DFT results

tetragonal ordered Ti3In0.75Al0.25 (space group P4/mmm, no. 123) by r²SCAN => density of states at the Fermi level 0.71 per eV per atom
monoclinic Co4Al5Si (space group C2/m, no. 12) by r²SCAN => closest Co–Si contact distance 2.28 angstrom, closest Co–Al contact distance 2.38 angstrom
orthorhombic La5In2 (space group Ibam, no. 72) by r²SCAN => closest La–In contact distance 3.30 angstrom, first-neighbor distance r(La–La) 3.50 angstrom
orthorhombic ZrAuAl (space group Pnma, no. 62) by r²SCAN => average Zr Bader charge 1.57 e, average Au Bader charge -3.03 e, average Al Bader charge 1.46 e